Rb3CsCl3I [Pm-3m], +2% uniaxial strain along [110] | LDA | electron effective mass m*: 0.37 mₑ
antifluorite K2Se [Fm-3m], +3% biaxial strain in the (001) plane, other dimensions held | PBEsol+SOC | electron effective mass m*: 0.32 mₑ
rhombohedral ordered Sc0.5In0.5N [#166] | LDA | electron effective mass m*: 0.70 mₑ
rhombohedral AsScSe2Te [#160] | optB88-vdW | electron effective mass m*: 0.28 mₑ
orthorhombic MgZn2O3 [#36] | LDA+U | electron effective mass m*: 0.27 mₑ
monoclinic TiGeN2O [#9], [001], [100] shear strain component = +1.5% | r2SCAN | electron effective mass m*: 2.13 mₑ
Mo3S4Se2, isolated sheet | LDA | electron effective mass m*: 0.51 mₑ
tetragonal Ba2TiSnO6 [#123], uniaxial strain ∥ [110]: +4.5% | r2SCAN (remark: doubtful) | electron effective mass m*: 0.77 mₑ
tetragonal ordered Cs0.5Rb0.5Cl [#123], (001)-plane biaxial strain: +2%, cell clamped out of plane | PBE | electron effective mass m*: 0.38 mₑ
cubic perovskite silver tantalate, (001) biaxial strain, ε = +3% | LDA | electron effective mass m*: 0.32 mₑ
rhombohedral magnesium silicon nitride (MgSiN2) [#160], (0001) biaxial strain, ε = +1.5% | AM05 | electron effective mass m*: 0.25 mₑ
monoclinic GeSi5 [#10], at p = 3 GPa | LDA (remark: doubtful) | electron effective mass m*: 0.25 mₑ
orthorhombic CdSnO2 [#74] | LDA | electron effective mass m*: 0.75 mₑ
tetragonal ordered Rb0.6Na0.4Br [#139], at p = 8 GPa | PBE | electron effective mass m*: 0.33 mₑ
cubic ordered BaZr0.5Ti0.5O3 [#225] | PBEsol | electron effective mass m*: 0.59 mₑ
Al4TeSeS2 [P3m1] | r2SCAN+D4 | electron effective mass m*: 0.50 mₑ
wurtzite GaAs [P63mc] | LDA | electron effective mass m*: 0.03 mₑ; vs experiment: GaAs (cubic, F-43m): electron mass = 0.067 m_e (300 K)
tungsten(IV) telluride (WTe2), isolated sheet, ε_biax = +1.5% in plane | PBE | electron effective mass m*: 0.29 mₑ
orthorhombic InCrO3 [#33], (100) biaxial strain, ε = +1.6% | PBE (remark: doubtful: the result may have an error that comes from the set-up or the analysis) | electron effective mass m*: 0.35 mₑ
tetragonal SrAl2ZrO6 [#121] | PBEsol | electron effective mass m*: 1.26 mₑ
monoclinic ordered W0.25Mo0.75O3 [#6], (001) biaxial strain, ε = -0.5% | rev-vdW-DF2 | electron effective mass m*: 0.83 mₑ
In2Ga4P3As3 [P3m1] | LAK | electron effective mass m*: 0.20 mₑ
tetragonal lanthanum orthoniobate | SCAN | electron effective mass m*: 3.26 mₑ
tetragonal La2ScAlO6 [#87], uniaxial strain ∥ [100]: -1% | PBEsol | electron effective mass m*: 0.67 mₑ
Li2TaNbO6 [R3], +1.6% biaxial strain in the (0001) plane | LDA (remark: doubtful) | electron effective mass m*: 1.14 mₑ
cubic caesium hexafluorosilicate (Cs2SiF6) [#225], in the unit cell of Tl2SiF6 | r2SCAN | electron effective mass m*: 0.50 mₑ
orthorhombic Hf2TiSiO8 [#35] | PBE (remark: doubtful) | electron effective mass m*: 1.50 mₑ
monoclinic ordered Cd0.5Zn0.5Se [#8] | revTPSS | electron effective mass m*: 0.09 mₑ
tetragonal Na3V6N11 [#100], at p = 4 GPa | LDA | electron effective mass m*: 1.38 mₑ
tetragonal Sr2HfSnO6 [#127] | MS2 | electron effective mass m*: 0.36 mₑ
monoclinic ordered W0.5Mo0.5O3 [#4] | r2SCAN (remark: doubtful) | electron effective mass m*: 0.58 mₑ
La4Y2O9 [C2/m], -2.25% biaxial strain in the (100) plane, other dimensions held | r2SCAN | electron effective mass m*: 1.30 mₑ